When Mo at the W Σ3 (112) symmetric tilt GB with [1-10] tilt axis (bcc) (solute concentration at the boundary of 1 atom/0.74 nm²) is calculated with RPBE (remark: the same calculation in r2SCAN missed its lab check), the ΔE_seg for the most stable segregation site, bulk W substitutional reference (negative = attractive) is -0.04 eV.